Compound; Space group; Case; Method; Remark; Result
first transition state in the aqueous oxidation of the Si-Si bond of SiH(SiH3)2-SiH3 (a cluster model of silicon) by H2O2 with F⁻; -; "3 further explicit waters, etchant at 1 mol/L, its parts already together, multistep oxidation; at this point: Si-O forms and 2 H transfers"; B3LYP-D4/C-PCM; -; "Si-Si distance (bond to the leaving group) 2.350 Å; magnitude of the imaginary frequency 173 cm-1"
reaction 3 AlH3(N(CH3)3)(g) + MoF6(g) → Mo(s) + 3 AlHF2(g) + 3 N(CH3)3(g) + 3 H2(g); -; -; CCSD(T) with measured sublimation enthalpies; -; reaction enthalpy at 298 K -7.68 eV
α-cristobalite SiO2(101) with 4.9 single silanols per nm²; -; "C atom (in C4H10Ga; bonded to 2 H, C and Ga; one of 2 alike) of the adsorbed product of the step O-H* + GaEt3 → O-GaEt2* + C2H6, coverage 0.61 per nm²"; PBEsol ΔSCF on r²SCAN+rVV10 geometries; "not checked against measurements; the product may have lower forms"; core-level C 1s binding-energy shift (relative to C bonded to 2 H, C and Ga in gaseous GaEt3) -0.39 eV
a-Al2O3 (7.2 OH/nm²); -; "reaction C10H23OSi* + H* → C10H24OSi at a full inhibitor layer of (dimethylamino)dimethyl(octyl)silane (bound by SiMe2(nOct)(NMe2) + H* → SiC10H23* + C2H7N; 2.7 per nm²), in-plane cell area 1.11 nm²"; r²SCAN+rVV10; "this method missed its lab check on layers' densities and losses; one patch of a glass that a learned potential made; the slab has a lower form"; "reaction energy (to the adsorbed products) 0.27 eV; reaction energy (to the separated products) 1.93 eV; desorption energy of the gaseous product 1.67 eV"
Mo(CO)6* → Mo(CO)5* + CO* on the Si-terminated (10-11) surface of hexagonal MoSi2; -; -; harmonic transition-state theory on rev-vdW-DF2; "this method missed its lab check on barriers; the surface itself rearranges"; log10 of the backward rate constant in s⁻¹ (300 °C, per site at unit coverages) -7.5
(11-20)-oriented 180° domain wall in Al0.750Ga0.250N with the wurtzite structure; -; armchair IDB, one random alloy configuration, 240 sites; PBEsol on r²SCAN+rVV10 geometries; not checked against measurements; "wall energy 316 mJ/m²; mean barrier for the wall to move one step, held flat 284 mJ/m²"
a-InGaZnO4 (low density, 4.75 g/cc); -; "O atom (bonded to 1 In, 1 Ga and 1 Zn; 3.08 Å from the defect) at interstitial H (charge -1; as H on metal; nearest metals In at 1.9 Å, In at 1.9 Å, Ga at 3.2 Å, Ga at 3.2 Å and Zn at 3.3 Å)"; DFT (r2SCAN); "not checked against measurements; a learned potential made the glass; usually not the lowest form at this charge; includes a lasting rearrangement of the glass; without the cell's charged background, about 0.2 eV higher per unit of positive charge; with the core hole its sign may differ"; "initial-state O 1s binding-energy shift (relative to its element's mean in the defect-free film) -0.21 eV; initial-state O 1s binding-energy shift (relative to the same atom without the defect) 0.02 eV"
Al_Ti in an amorphous-HfO2 stack between TiN(111) electrodes carrying 5.2×10¹⁴ additional O per cm²; -; outermost electrode layer at interface 1, site coordinated by 3 N + 3 O, 8.6×10¹³ cm⁻²; LAK; one site in one model; Bader charge of the Al atom 2.57 e
H-terminated 4H-SiC(0001) (one H per surface Si atom); -; etch step (*C)3SiF + HF(g) → (*C)2SiF2 + *CH (HF breaking the Si-C back bond), A_cell = 0.98 nm²; rev-vdW-DF2//r²SCAN+rVV10; "not checked against measurements; on the hexagonally stacked one of this polytype's two terraces"; "adsorption energy before reaction (negative if bound) -0.23 eV; reaction energy (from the separated reactants to the product) 0.89 eV"
In-Ga-Zn oxide (amorphous, 1:3:6 metal atomic ratio); -; "H atom (of a hydroxyl; nearest O at 0.980 and 1.76 Å; its O has Zn at 1.93 Å (which has 4 O), Zn at 1.98 Å (4 O)) at interstitial H (charge -1; as a hydroxyl; nearest metals Zn at 2.4 Å, Zn at 2.5 Å, Zn at 2.6 Å, Ga at 2.6 Å and Zn at 3.0 Å)"; HSE06 on r²SCAN geometries; "such values missed their lab check, which had only other elements; a learned potential made the glass; metals trap two of the electrons, and in HSE06 such forms are almost never as stable as charge +1; includes a lasting rearrangement of the glass"; "quadrupole coupling C_Q of ²H 0.243 MHz; field-gradient asymmetry η 0.06"
gaseous FeI3; -; name: iron triiodide; ωB97M-V//ωB97X-D3(BJ); "not checked against measurements; unsure, as CCSD(T) disagrees; probably a little low, as the bonds to iodine come out too short"; "vertical electron affinity 4.26 eV; anion vertical detachment energy 4.64 eV"
an O vacancy in amorphous In-Zn oxide (In:Zn = 1:5); -; 150-atom sample no. 1, Fermi level at the conduction band minimum, against ½O2; HISS; "a learned potential made the glass; not checked against measurements; corrected for the glass's own relaxation"; formation energy at the most stable site (charge +2) 2.65 eV
TiClBr2 → TiBr2 + Cl (gas phase); -; -; ωB97M-V//ωB97X-D3(BJ); not checked against measurements; bond dissociation energy at 0 K 4.31 eV
interstitial O in amorphous In-Ga-Zn oxide (In:Ga:Zn = 3:2:1); -; at a site where it rests at charge 0 as a peroxide ion, with O bonded to In at 2.13 Å, and O bonded to In at 2.26 Å, In at 2.36 Å, In at 2.37 Å; DFT (r2SCAN); "a learned potential made the glass; not checked against measurements, and a related check on crystals missed; the RPA puts such levels lower in energy; one site in one model"; transition level below conduction band (0/-2) 0.46 eV
rutile SnO2; P42/mnm; Mg on Sn's site, charge -2; DFT (r2SCAN); such values missed their lab check; "initial-state O 1s binding-energy shift from the perfect crystal (mean over 4 atoms 2.1 Å from the defect's centre, the lower in value of 2 sorts there) -1.64 eV; initial-state O 1s binding-energy shift from the perfect crystal (mean over 2 atoms 2.1 Å from the defect's centre, the higher in value of 2 sorts there) -1.51 eV; initial-state O 1s binding-energy shift from the perfect crystal (mean over 4 atoms 3.6 Å from the defect's centre) -0.68 eV"
gaseous InH3(PH3)⁺; -; doublet, in loosely held pieces, cation of: trihydrido(phosphine)indium; ωB97X-D3(BJ); -; "zero-point energy 1.217 eV; lowest harmonic wavenumber 53 cm-1; highest harmonic wavenumber 4282 cm-1"
metallic rhodium (Rh); Fm-3m; Ca on Rh's site at the intrinsic stacking fault on (111); RPBE on r²SCAN geometries; not checked against measurements; segregation energy (on the site nearest the fault plane, negative if bound) -0.210 eV
Ta(HBr)(NH2)Br4* → Ta(NH2)Br4* + HBr* on TaN(10-11) (ε phase, N-term.); -; -; harmonic transition-state theory on r²SCAN+rVV10//rev-vdW-DF2; "the same calculation in rev-vdW-DF2 missed its lab check on barriers; only an estimate, as no saddle converged; a reactant or product has no intact minimum; further bonds break past the saddle"; "log10 of the forward rate constant in s⁻¹ (200 °C) 12.4; log10 of the forward rate constant in s⁻¹ (300 °C) 12.4; log10 of the forward rate constant in s⁻¹ (400 °C) 12.4"
Pca2₁ HfO2 with Y on 6.25% and Ta on 6.25% of the cation sites; -; (001) film, 0% biaxial strain, one Hf28Y2Ta2O64 SQS; DFT (r2SCAN); not checked against measurements; "mean static permittivity (at fixed strain) 22.4; static permittivity normal to the film (at fixed strain) 22.8; mean optical permittivity 4.73; static permittivity along the long axis a (at fixed strain) 19.8; static permittivity along b (at fixed strain) 24.7; static permittivity along the polar axis c (at fixed strain) 22.8"
an isolated pair of neutral Mn and Tc atoms; -; lowest electronic state found, head-on collision, by centre-of-mass energy; scalar-relativistic LDA; not checked against measurements; "distance of closest approach (at 1 eV) 1.460 Å; distance of closest approach (at 3 eV) 1.420 Å; distance of closest approach (at 10 eV) 1.326 Å; distance of closest approach (at 30 eV) 1.188 Å; distance of closest approach (at 100 eV) 0.987 Å; distance of closest approach (at 300 eV) 0.792 Å"
5-coordinated surface site of GaF3 (01-12); -; reaction GaCl* + F* + HCl(g) → GaCl2* + HF(g) at a top Ga atom (originally bonded to 5 F), 2.01 nm² slab cell; ωB97M-V//r²SCAN+rVV10; "not checked against measurements; a state may be metastable"; reaction energy of the ligand's uptake 0.24 eV
bromellite (beryllia); -; V_Be–V_O complex, lowest-energy configuration for each charge state; DD-r²SCAN; not checked against measurements; "lowest principal value of the elastic dipole (positive if it expands the crystal) (charge -1, Fermi level at the valence band top) -0.4 eV; middle principal value of the elastic dipole (positive if it expands the crystal) (charge -1, Fermi level at the valence band top) 6.2 eV; highest principal value of the elastic dipole (positive if it expands the crystal) (charge -1, Fermi level at the valence band top) 6.4 eV"
gas-phase protolysis Si(CH3)3(N(CH3)2) + HCl → SiCl(CH3)3 + HN(CH3)2; -; -; r²SCAN-D4//ωB97X-D3(BJ); the same calculation in ωB97M-V missed its lab check on activation energies; activation enthalpy at 298 K (from separated reactants, singlet path) 5.9 kJ/mol
monoclinic hafnium dioxide; -; point defect H_O, H relaxed away from the three-coordinate oxygen site, -1 charge state; DFT (r2SCAN); -; "distance from H to O (the 4th nearest O among the neighbors of H and of its starting site) 2.62 Å; stretching force constant between H and O (the 4th nearest O among the neighbors of H and of its starting site) 0.7 eV/Å²"